Simulation summary

| formula | symmetry | case | functional | remark | result |
|---|---|---|---|---|---|
| ordered Al0.25Ga0.75P0.5As0.5 | Fmm2 | - | GGA-PBE | - | avg. distance from Ga to its 4 NNs 2.437 Å |
| BaAl2Te4 | I422 | (100) facet, thickness t = 4.2 Å | HSE | - | VBM depth below vacuum 5.81 eV |
| C14 ZrOs2 | - | - | DFT-LDA | doubtful: it includes the strain energy of another functional's geometry | formation enthalpy -0.37 eV atom⁻¹ |
| ordered Mg0.7Cd0.1Zn0.2S0.6Se0.4 | P1 | - | GGA-PBEsol | - | formation enthalpy -1.13 eV atom⁻¹ |